Calculated properties

[PET-MAD-S 1.6 (machine-learned potential)] TaC2 (#191) (remark: doubtful: it relaxed to a cell whose proportions differ from the given one's by over 8%): E_f = 1.29 eV atom⁻¹
[LAK] CdTl4Sb4S (#160) (remark: doubtful: it includes the strain energy of another functional's geometry): E_f = -0.02 eV atom⁻¹
[GGA-PBEsol] As3BN4 (#215): E_f = 0.67 eV atom⁻¹
[r2SCAN+D3(BJ)] AgSb3S6 (#12) (remark: doubtful: it includes the strain energy of another functional's geometry): E_f = -0.27 eV atom⁻¹
[OFR2] V3Ta2WC6 (P4mm): E_f = -0.48 eV atom⁻¹
[HSE06 hybrid DFT] Hg5AuCu2 (#139): E_f = 0.13 eV atom⁻¹
[r2SCAN meta-GGA] Y4Te3Se2S2 (#5): E_f = -1.92 eV atom⁻¹
[HSE06 hybrid DFT] BNbO4 (#216): E_f = -2.65 eV atom⁻¹
[r2SCAN+D3(BJ)] HgGaI4 (#2): E_f = -0.73 eV atom⁻¹
[vdW-DF3-opt1] MgYAlPb2 (#156): E_f = -0.20 eV atom⁻¹
[OFR2] TaNb2Pd6Al3 (#65): E_f = -0.60 eV atom⁻¹
[PET-OMat-S (machine-learned potential)] TaTiSiC3 (#156): E_f = -0.06 eV atom⁻¹